* LaCeCl6 (P-6): WC magnetic moment per atom 0.12 μB/atom
* Ni3Sn2BiSb (Cm), 1/1 superlattice: PET-OMat-S (machine-learned potential) formation energy -0.14 eV/atom
* PtSeTe, sheet, two layers, parallel, Te over Se: PBE+D3(BJ) (remark: doubtful) E_vac − E_VBM 5.40 eV
* Pt2NiPdSi2 (P-4m2), 2/2 superlattice: WC average volume per atom 14.6 Å3/atom
* InSe, sheet, two layers, turned 180°, Se over Se: PBE+D3(BJ) E_vac − E_VBM 5.74 eV
* BSb, sheet, two layers, turned 180°, Sb over Sb: rev-vdW-DF2 unit-cell edge length a 3.716 Å, mean nearest-neighbour distance 2.152 Å, separation of the outermost nuclei along the surface normal 4.120 Å
* CsRbAu2Te2 (Pmm2), 1 + 1 superlattice: GGA-PBE (remark: doubtful) hole conductivity effective mass (directional harmonic mean) 0.702 m₀
* CdHg2Zn3Se3S3 (Cm), 1/1 superlattice: MACE-MPA-0 (machine-learned potential) average volume per atom 25.0 Å3/atom
* WTe2, two-dimensional structure, bilayer, 0° twist, Te at the hollow site: rev-vdW-DF2 unit-cell edge length a 3.539 Å, mean nearest-neighbour distance 2.733 Å, separation of the outermost nuclei along the surface normal 10.79 Å, centre-to-centre interlayer spacing 7.155 Å
* CoRhNi2Cu2 (Pmm2), 1/1 superlattice: r²SCAN magnetic moment per atom 0.70 μB/atom
* IrCo2Pt (C2/m): SevenNet-0 (machine-learned potential) average volume per atom 13.3 Å3/atom
* Sc2InN3 (P3m1): GGA-PBE average volume per atom 15.2 Å3/atom